Computed values

[PET-MAD-S 1.6 (machine-learned potential)] Hf4 Mo1 Pd3 (#123), neutral Hf-on-Mo antisite, 32-atom cell, from the pure elements: formation energy = 0.83 eV
[PBEsol] L12 Ni3Al, Ge atom occupying a Ni lattice site, 1 in 24: density of states within about 0.4 eV of the Fermi level = 0.891 states/eV per atom, net spin moment of the cell = 0.007 μB, largest spin moment on one atom = 0.001 μB